Compound; Symmetry; System; Theory; Remark; Result; measured
nickel monoboride(210) surface; Pnma; slab: large; r2SCAN meta-GGA; -; "energy of nitrogen adsorption with the regularized-restored SCAN (r²SCAN) functional -0.68 eV; energy of oxygen adsorption with the regularized-restored SCAN (r²SCAN) functional -0.60 eV; nitrogen adsorption energy minus oxygen adsorption energy with the r2SCAN meta-GGA functional -0.08 eV"; -
YSbSi2As8Te6; P3; -; r²SCAN+rVV10; -; computed energy gap 1.18 eV; -
lithium antimonate; Pnna; -; HSE06 hybrid DFT; -; computed energy gap 4.31 eV; -
Li₂Ca₆NiCu₃As₆(213̄1) surface; P6̄2m; no spin; r²SCAN+rVV10; perhaps lowered by a distortion; surface energy σ 1.08 J m-2; -
PdAu17In36H; Pmm2; no spin; r2SCAN meta-GGA; -; "D_calc 9.85 g/cm3; cohesive energy of the solid 3.04 eV/atom; Fermi-level density of states 0.344 per eV per atom"; -
Tl5Nb3Se6; P31m; -; r²SCAN+rVV10; -; enthalpy of formation -0.69 eV/atom; -
GaAlCr₂O₆; R3; -; HSE06 hybrid DFT; -; "maximum local magnetic moment 2.48 Bohr magnetons; saturation magnetization 0.75 T; lowest energy among non-FM spin configurations, referenced to FM 5 meV per magnetic atom"; -
NiCr3Ru4(BO3)8; P-1; -; r2SCAN meta-GGA; the magnetic order is undecided; net spin moment 0.10 Bohr magnetons per atom; -
Zr₁₂Au₄C₉Bi₆(0001) surface; P3̄; -; r2SCAN meta-GGA; -; energy of fluorine adsorption with the regularized-restored SCAN (r²SCAN) functional 0.80 eV; -
cubic silver orthophosphate(110) surface; -; another cut; r2SCAN meta-GGA; may be polar; surface energy σ 0.65 J m-2; -
MgWN₂; P6̄m2; -; HSE06 hybrid DFT; -; computed energy gap 0.57 eV; -
Ca₃TaSi₂B₃O₁₄; P321; -; r2SCAN meta-GGA; -; "computed Eg (direct) 4.52 eV; computed band gap including spin-orbit coupling 4.28 eV"; -
Gd₂TiO₅; Pnma; neutral V_Ti center, Ti-rich; r2SCAN meta-GGA; -; defect formation energy 13.98 eV; -
MgAl₂SiN₄; Pc; -; HSE06 hybrid DFT; -; computed Eg (direct) 5.50 eV; -
CsSc18C9; P-31m; -; r2SCAN meta-GGA; the magnetic order is undecided; net spin moment 0.00 Bohr magnetons per atom; -
K₂Ag₃In; Pmma; -; r2SCAN meta-GGA; -; cell volume per atom 28.3 Å³/atom; -
manganese uranate; Cmmm; rich: O; r2SCAN meta-GGA; -; surface formation energy of the most favourable termination of the easiest face at the O-rich extreme 0.57 J m-2; -
TiVW₂C₄; R3̄m; -; r2SCAN meta-GGA; -; "modulus of rigidity 245 GPa; modulus of elasticity 590 GPa"; -
Cu₄CdZnGe₂O₈(141̄) surface; P2/c; -; r2SCAN meta-GGA; -; surface energy σ 0.81 J m-2; -
aluminium sulfide; R3m; -; HSE06+D3; -; computed Eg (direct) 3.33 eV; Al2S3 (P61): band gap 4.1 eV
chalcopyrite cadmium silicon arsenide; I4̄2d; -; HSEsol; -; net spin moment 0.00 Bohr magnetons per atom; -
Na6SeS5; P-62m; -; r²SCAN+rVV10; -; "D_calc 2.38 g/cm3; signed distance to the hull of all other phases (positive above) 3 meV per atom; cohesive energy of the solid 3.08 eV/atom"; -
ordered Sn₀.₈₇₅Ge₁.₁₂₅O₃; R3; -; DD-r²SCANH with spin-orbit coupling; -; computed energy gap 4.31 eV; -
aktashite (Cu₆Hg₃As₄S₁₂); -; -; HSE06 hybrid DFT; -; enthalpy of formation -0.26 eV/atom; -
HoAsO4; I41/a; -; HSE06 hybrid DFT; 4f levels left out; computed energy gap 6.10 eV; -
Zr7In3N2; Cmmm; -; r2SCAN meta-GGA; -; computed energy gap 0.00 eV; -
Mo₄Cr₄Tc₄Si₂₃; P1; -; HSE06 hybrid DFT; -; computed energy gap 0.68 eV; -
SbTe2; P-3m1; -; rev-vdW-DF2; -; cell volume per atom 31.9 Å³/atom; -
TaMo₄C₅; P6₃/mmc; -; r2SCAN meta-GGA; -; "D_calc 9.87 g/cm3; signed distance to the hull of all other phases (positive above) 39 meV per atom; cohesive energy of the solid 7.08 eV/atom; Fermi-level density of states 0.26 per eV per atom"; -
ordered In₀.₂Al₀.₈N; Cmc2₁; -; r2SCAN meta-GGA; -; "modulus of rigidity 113 GPa; modulus of elasticity 283 GPa"; -
Re₂GaAlSi₂; Pmma; -; r2SCAN meta-GGA; -; cell volume per atom 13.5 Å³/atom; -
Mg₄Rh₇P₆; Im3̄m; -; r2SCAN meta-GGA; -; enthalpy of formation -0.84 eV/atom; -